Formula; Space group; Case; Theory; Result; experimental value
Nb13Pd3; Amm2; (010) surface; DFT-r2SCAN; γ_surf 2.23 J/m²; -
Bi₂CoMnO₆; #15; -; r2SCAN+U; V/N 11.9 Å³ per atom; -
E-type gadolinium disilicate; #62; -; HSE06, on the structure from r2SCAN, of the electrons alone, at long wavelengths; "birefringence 0.015; n 1.752"; -
AsMg₂MnO₆; #1; -; r2SCAN+U; V/N 9.8 Å³ per atom; -
AlIrMg₂; #216; -; DFT-r2SCAN; "principal plasma energy ratio ħω_p,mid/ħω_p,max 1; planar-surface αs 37 %; daylight transmittance at a film thickness of 10 nm 45 %; localized surface plasmon resonance quality factor −ε1/ε2 at 633 nm 0.20; R(633 nm) 39 %; reflectivity difference ΔR between polarisations at λ = 633 nm 0 points"; -
CuNaSe₂; #58; -; r2SCAN+rVV10; "lattice thermal conductivity κa at 300 K from r2SCAN BTE calculations 1.29 W m-1 K-1; phonon thermal conductivity along b at 300 K from r²SCAN Boltzmann transport calculations 1.82 W m-1 K-1; lattice contribution to the c-axis thermal conductivity at 300 K from Boltzmann transport theory at the r2SCAN level 7.44 W m-1 K-1; phonon MFP at 50% of cumulative κL at 300 K from the Boltzmann transport equation with r2SCAN 14.7 nm; isotopically pure average lattice thermal conductivity at 300 K (r2SCAN, BTE) 3.56 W m-1 K-1; four-phonon contribution to the total scattering rate of heat-carrying phonons at 300 K (BTE, r2SCAN) 12.7 %"; -
tricalcium divanadate; #64; -; r2SCAN0, of the electrons alone, at long wavelengths; "birefringence 0.004; n 1.783"; Ca3V2O8 (R3c): refractive index 1.89 (single crystal, about 2% Nd)
CdCu₂SSe₃Si; #8; -; derived from AMSET without the carriers' screening of phonons (r2SCAN's bands fitted to HSE06's, with spin-orbit coupling), and from the phonons' Boltzmann equation (r2SCAN); dimensionless figure of merit at 600 K, optimised over electron concentration, with the phonon thermal conductivity scaled from 300 K 0.191; -